r²SCAN run on Mg6AgIn [P-6m2] finished: mean atomic volume = 20.9 Å3/atom
r²SCAN run on RhSbSe [Pmn21] finished: mean atomic volume = 20.8 Å3/atom
r2SCAN+U run on HgNiF2 [Fdd2] finished: mean atomic volume = 16.5 Å3/atom
r²SCAN run on PuTaO4 [P2/c] finished: mean atomic volume = 13.2 Å3/atom
r2SCAN+rVV10 run on K3Tm2BiTe6 [C2/m] finished: mean atomic volume = 34.9 Å3/atom
r²SCAN run on Mg8Ni2In [C2/m] finished: mean atomic volume = 20.1 Å3/atom
r2SCAN+rVV10 run on C12H19Cl2N3OPd [P-1] finished: mean atomic volume = 9.8 Å3/atom
r²SCAN run on Mo3Re2C [P4132] finished: mean atomic volume = 13.7 Å3/atom
r²SCAN run on Na3Li2PuO6 [C2/m] finished: mean atomic volume = 11.2 Å3/atom
r²SCAN run on Ba2NiPt4Ge3 [P-4m2] finished: mean atomic volume = 20.4 Å3/atom
r²SCAN run on La3IrGa [P-1] finished: mean atomic volume = 29.2 Å3/atom
r2SCAN+U run on Eu3Mn2CmO8 [Amm2] finished: mean atomic volume = 13.0 Å3/atom
r2SCAN+rVV10 run on RbLiAg2Cl4 [I222] finished: mean atomic volume = 24.4 Å3/atom
r2SCAN+rVV10 run on CeInSe2 [R-3m] finished: mean atomic volume = 30.5 Å3/atom
r²SCAN run on Ti4CoIr3 [I4/mmm] finished: mean atomic volume = 14.6 Å3/atom
r2SCAN+rVV10 run on KTl2In3Br6 [C2/m] finished: mean atomic volume = 33.6 Å3/atom